DFT results

| formula | space group | case | method | remark | formation energy [eV] |
|---|---|---|---|---|---|
| orthorhombic CuPS | Pnma, orthorhombic | neutral Cu_i defect, supercell size: 24 atoms, reference: pure elements | PET-OMat-S (machine-learned potential) | - | 1.6 |
| hexagonal Ni3AgIn2 | P-6m2, hexagonal | neutral Ag_Ni defect, supercell size: 36 atoms, reference: pure elements | OFR2 | doubtful: it includes the strain energy of another functional's geometry | 0.4 |
| triclinic Rb4Fe2S5 | P-1, triclinic | neutral V_Fe defect (site 2 of 2), supercell size: 44 atoms, reference: pure elements | PBEsol | not the ground state | 1.8 |
| Rb2KAt3 | P-3m1 | neutral K vacancy, 24-atom cell, from the pure elements | PBEsol | - | 4.0 |
| trigonal WMoCu2Al8 | P312, trigonal | neutral V_Cu defect (next to 9 Al and 3 Mo), supercell size: 36 atoms, reference: pure elements | LDA | doubtful: it includes the strain energy of another functional's geometry | 1.3 |
| YRuGa | P-6m2 | neutral Y-on-Ga antisite, 36-atom cell, from the pure elements | r2SCAN | - | 1.4 |
| tetragonal PtPdCu6 | P4/mmm, tetragonal | neutral Pd_Pt defect, supercell size: 32 atoms, reference: pure elements | r2SCAN+SOC | doubtful: it includes the strain energy of another functional's geometry | 0.2 |
| tetragonal RaCdSbF | P4/nmm, tetragonal | neutral Sb_Cd defect, supercell size: 32 atoms, reference: pure elements | r2SCAN | doubtful | 1.9 |
| rhombohedral BaSrNCl | R3m, rhombohedral | neutral V_Sr defect, supercell size: 28 atoms, reference: pure elements | PBEsol | - | 4.3 |
| nickeline (nickel arsenide) | P6_3/mmc, hexagonal | neutral V_As defect, 32-atom supercell, Ni-rich conditions | PBEsol | - | 1.0 |
| trigonal CsNa2Bi | P-3m1, trigonal | neutral V_Bi defect, supercell size: 32 atoms, reference: pure elements | PBEsol+D3(BJ) | doubtful: it includes the strain energy of another functional's geometry | 3.0 |
| tetragonal PdAg8 | I4/mmm, tetragonal | neutral Ag_i defect, 27-atom supercell, Pd-rich conditions | SevenNet-l3i5 (machine-learned potential) | doubtful: the cell, or its vacuum, may be too small for this result | 4.1 |
| rhombohedral Mo2Se3Te | R3m, rhombohedral | neutral V_Se defect (site 3 of 3), supercell size: 24 atoms, reference: pure elements | r2SCAN | doubtful: it includes the strain energy of another functional's geometry | 3.3 |
| orthorhombic Sr2Rh5Ge4 | Fmmm, orthorhombic | neutral Ge_Rh defect (site 3 of 3), supercell size: 33 atoms, reference: pure elements | r2SCAN | - | 2.4 |
| tetragonal CoPtNi3Al3 | P4mm, tetragonal | neutral V_Co defect, supercell size: 32 atoms, reference: pure elements | BEEF-vdW | doubtful: it includes the strain energy of another functional's geometry | 1.2 |
| HfTaAl4 | F-43m | neutral Al-on-Hf antisite, 48-atom cell, from the pure elements | PBEsol | - | 1.6 |
| triclinic Sn4Ge3 | P1, triclinic | neutral V_Ge defect (site 1 of 6), 28-atom supercell, Sn-rich conditions | HSE06 | doubtful: it includes the strain energy of another functional's geometry | 1.8 |
| Pt5InGe | P4/mmm | neutral Pt vacancy (12-fold site), 28-atom cell, from the pure elements | r2SCAN | - | 0.6 |
| trigonal In8N5As3 | P3m1, trigonal | neutral V_In defect (site 7 of 8), supercell size: 48 atoms, reference: pure elements | HSE06 | doubtful: it includes the strain energy of another functional's geometry | 4.2 |
| monoclinic Ba6PtS5 | C2/m, monoclinic | neutral Ba_i defect, supercell size: 36 atoms, reference: pure elements | r2SCAN+rVV10 | doubtful: it includes the strain energy of another functional's geometry | 2.8 |
| LaCoNi | P-6m2 | neutral H interstitial, 24-atom cell, from the pure elements | AM05 | doubtful: it includes the strain energy of another functional's geometry | -0.4 |
| tetragonal La2Pd3Ga4Sn | P-4m2, tetragonal | neutral La_Ga defect (site 3 of 3), supercell size: 30 atoms, reference: pure elements | PET-OMat-S (machine-learned potential) | - | 1.5 |
| monoclinic Mg8YAg4 | C2/m, monoclinic | neutral V_Mg defect (14-fold site), supercell size: 26 atoms, reference: pure elements | SevenNet-0 (machine-learned potential) | - | 0.8 |
| trigonal RbNaPtF6 | P312, trigonal | neutral F_i defect, supercell size: 27 atoms, reference: pure elements | PBEsol | - | 0.0 |